clean (0001) surface of cobalt, MoO2Cl2 adsorbed on a full inhibitor layer of (dimethylamino)trimethylsilane (bound by SiMe3(NMe2) → SiC5H14N* + ½ H2; 2.0 per nm²), 1.47 nm² cell | transition-state theory on optB88-vdW//r2SCAN+rVV10 (remark: not checked against measurements; with estimated vibrations) | Arrhenius Ea for molecular desorption at 400 °C 2.37 eV | log10 of the molecular desorption rate constant in s⁻¹ at 250 °C -5.6 | log10 of the molecular desorption rate constant in s⁻¹ at 400 °C -0.5 | log10 of the molecular desorption rate constant in s⁻¹ at 550 °C 2.7
a-Al2O3 with an OH site density of 7.2 sites/nm², MoO2Cl2 adsorbed on a full inhibitor layer of CF3C2H4SH (bound by CF3C2H4SH + OH* → C3H4SF3* + H2O; 2.7 per nm²), less one molecule per cell,, 1.11 nm² cell | transition-state theory on r2SCAN+rVV10 (remark: not checked against measurements; one patch of a glass that a learned potential made; the slab has a lower form; with estimated vibrations) | Arrhenius Ea for molecular desorption at 400 °C 1.24 eV | log10(ν_des / s⁻¹) for desorption of the intact molecule at 400 °C 17.3 | log10 of the molecular desorption rate constant in s⁻¹ at 250 °C 5.4 | log10 of the molecular desorption rate constant in s⁻¹ at 400 °C 8.0 | log10 of the molecular desorption rate constant in s⁻¹ at 550 °C 9.7
a-HfO2 with an OH site density of 6.7 sites/nm², bis(ethylcyclopentadienyl)ruthenium adsorbed on a full inhibitor layer of 3-hexyne (bound by hexyne + H* → C6H11*; 2.5 per nm²), 1.19 nm² cell | transition-state theory on optB88-vdW//r2SCAN+rVV10 (remark: not checked against measurements; one patch of a glass that a learned potential made; with estimated vibrations) | Arrhenius Ea for molecular desorption at 250 °C 0.86 eV | log10 of the molecular desorption rate constant in s⁻¹ at 150 °C 7.9 | log10 of the molecular desorption rate constant in s⁻¹ at 250 °C 9.9 | log10 of the molecular desorption rate constant in s⁻¹ at 350 °C 11.2
clean (110) surface of tungsten, Mo(CO)6 adsorbed on a full inhibitor layer of bis(dimethylamino)dimethylsilane (bound by SiMe2(NMe2)2 → SiC4H12N* + C2H6N*; 1.3 per nm²), less one molecule per cell,, 1.48 nm² cell | transition-state theory on r2SCAN+rVV10 (remark: not checked against measurements; the adsorbed molecule has taken so much charge that it has all but reacted; with estimated vibrations) | Arrhenius Ea for molecular desorption at 250 °C 5.27 eV | log10(ν_des / s⁻¹) for desorption of the intact molecule at 250 °C 19.5 | log10 of the molecular desorption rate constant in s⁻¹ at 150 °C -43.2 | log10 of the molecular desorption rate constant in s⁻¹ at 250 °C -31.2 | log10 of the molecular desorption rate constant in s⁻¹ at 350 °C -23.1
clean (110) surface of molybdenum, bis(ethylcyclopentadienyl)ruthenium adsorbed on a full inhibitor layer of aniline (bound by aniline → C6H6N* + ½ H2; 2.6 per nm²), 1.54 nm² cell | transition-state theory on optB88-vdW//r2SCAN+rVV10 (remark: not checked against measurements; with estimated vibrations) | Arrhenius Ea for molecular desorption at 250 °C 0.78 eV | log10 of the molecular desorption rate constant in s⁻¹ at 150 °C 8.9 | log10 of the molecular desorption rate constant in s⁻¹ at 250 °C 10.7 | log10 of the molecular desorption rate constant in s⁻¹ at 350 °C 11.9
clean (0001) surface of ruthenium, isopropoxodimethylaluminium adsorbed on a full inhibitor layer of acetic acid (bound by AcOH → C2H3O2* + ½ H2; 7.6 per nm²), 1.57 nm² cell | transition-state theory on rev-vdW-DF2//r2SCAN+rVV10 (remark: not checked against measurements; the inhibitors move aside, over an unknown barrier; with estimated vibrations) | Arrhenius Ea for molecular desorption at 250 °C 0.83 eV | log10 of the molecular desorption rate constant in s⁻¹ at 150 °C 9.7 | log10 of the molecular desorption rate constant in s⁻¹ at 250 °C 11.6 | log10 of the molecular desorption rate constant in s⁻¹ at 350 °C 12.9
pristine TiN(100), tetrakis(dimethylamido)hafnium adsorbed on a full inhibitor layer of 3-hexyne (bound by hexyne → C6H9* + ½ H2; 2.8 per nm²), less one molecule per cell,, 1.78 nm² cell | transition-state theory on optB88-vdW//r2SCAN+rVV10 (remark: not checked against measurements; its electronic state is in doubt; with estimated vibrations) | Arrhenius Ea for molecular desorption at 250 °C 1.12 eV | log10 of the molecular desorption rate constant in s⁻¹ at 150 °C 5.7 | log10 of the molecular desorption rate constant in s⁻¹ at 250 °C 8.3 | log10 of the molecular desorption rate constant in s⁻¹ at 350 °C 10.0
amorphous Ta2O5 with 4.7 OH per nm², MoCl5 adsorbed on a full inhibitor layer of butylphosphonic acid (bound by BuPO3H2 + OH* → PC4H10O3* + H2O; 4.7 per nm²), less one molecule per cell,, 1.27 nm² cell | transition-state theory on rev-vdW-DF2//r2SCAN+rVV10 (remark: not checked against measurements; one patch of a glass that a learned potential made; the reference layer relaxed to a lower form; the slab has a lower form; with estimated vibrations) | Arrhenius Ea for molecular desorption at 400 °C 0.78 eV | log10 of the molecular desorption rate constant in s⁻¹ at 250 °C 9.3 | log10 of the molecular desorption rate constant in s⁻¹ at 400 °C 11.1 | log10 of the molecular desorption rate constant in s⁻¹ at 550 °C 12.1
a-SiO2 with an OH site density of 4.1 sites/nm², tetrakis(dimethylamido)hafnium adsorbed on a full inhibitor layer of butyl(dimethylamino)dimethylsilane (bound by SiMe2(nBu)(NMe2) + H* → SiC6H15* + C2H7N; 2.1 per nm²), 1.45 nm² cell | transition-state theory on rev-vdW-DF2//r2SCAN+rVV10 (remark: not checked against measurements; one patch of a glass that a learned potential made; the slab has a lower form; with estimated vibrations) | Arrhenius Ea for molecular desorption at 250 °C 0.68 eV | log10 of the molecular desorption rate constant in s⁻¹ at 150 °C 11.0 | log10 of the molecular desorption rate constant in s⁻¹ at 250 °C 12.5
a-TiO2 with an OH site density of 4.1 sites/nm², RuO4 adsorbed, 1.46 nm² cell | transition-state theory on rev-vdW-DF2//r2SCAN+rVV10 (remark: not checked against measurements; one patch of a glass that a learned potential made) | Arrhenius Ea for molecular desorption at 250 °C 0.34 eV | log10 of the molecular desorption rate constant in s⁻¹ at 150 °C 12.1 | log10 of the molecular desorption rate constant in s⁻¹ at 250 °C 12.9
Cu2O(100) with 5.6 bridging OH per nm² (a model of copper's native oxide), carrying the product of O-H* + Ru(PhEt)(Et-chd) → O-Ru(PhEt)(Et-chd·H)*, H2 adsorbed, 1.43 nm² cell | transition-state theory on optB88-vdW//r2SCAN+rVV10 (remark: not checked against measurements) | Arrhenius Ea for molecular desorption at 250 °C 0.04 eV | log10 of the molecular desorption rate constant in s⁻¹ at 150 °C 11.9 | log10 of the molecular desorption rate constant in s⁻¹ at 250 °C 12.0 | log10 of the molecular desorption rate constant in s⁻¹ at 350 °C 12.1 | log10 of the molecular desorption rate constant in s⁻¹ at 450 °C 12.1
amorphous Si3N4 with 4.3 NH2 and 4.3 NH per nm², (cyclopentadienyl)trimethoxohafnium adsorbed on a full inhibitor layer of acetylacetone (enol) (bound by Hacac + NH2* → C5H7O2* + NH3; 3.4 per nm²), 1.16 nm² cell | transition-state theory on optB88-vdW//r2SCAN+rVV10 (remark: not checked against measurements; one patch of a glass that a learned potential made; the slab has a lower form; with estimated vibrations) | Arrhenius Ea for molecular desorption at 250 °C 0.99 eV | log10 of the molecular desorption rate constant in s⁻¹ at 150 °C 6.5 | log10 of the molecular desorption rate constant in s⁻¹ at 250 °C 8.8 | log10 of the molecular desorption rate constant in s⁻¹ at 350 °C 10.3